DFT results

Within r2SCAN, an O atom (bonded to 2 In and 2 Zn; 3.74 Å from the defect) at an O vacancy holding two H (charge 0; as two H on metals; the missing O was bonded to 2 In and 2 Zn; nearest metals In at 1.9 Å, In at 2.2 Å, Zn at 2.3 Å, Zn at 2.3 Å and Ga at 3.4 Å) in amorphous InGaZnO4 of low density (5.24 g/cm³) (remark: such values missed their lab check; a learned potential made the glass) is found to have a C_Q (e²qQ/h) of ¹⁷O of 1.95 MHz and an asymmetry parameter η of the electric field gradient tensor of 0.57.